Computed values

* ZrHfSe2Te2 (C2/m), (2+2) SL: r²SCAN+D3(BJ)-ATM (remark: doubtful: it includes the strain energy of another functional's geometry) formation energy per atom -1.3 eV atom⁻¹
* BiSbSeTe2, two-dimensional (2D) nanosheet, bilayer, 0° twist, Te atop Se: HSE06 calculated electronic band gap 0.7 eV
* ordered InSb0.75As0.25 (Cm): MACE-MPA-0+D3(BJ) (machine-learned potential) mean atomic volume 33 Å^3/atom
* NbZrCN (P4/nmm), (2+2) SL: MACE-MPA-0 (machine-learned potential) second-order elastic constant C44 124.3 GPa, highest Γ-point phonon frequency of the simulation cell 574.0 cm⁻¹, ν_H 0.279, longitudinal wave velocity of the polycrystalline aggregate 8.135 km s⁻¹, transverse wave speed c_T in a polycrystalline solid 4.505 km s⁻¹, Debye temperature Θ_D from the average sound velocity 656.1 K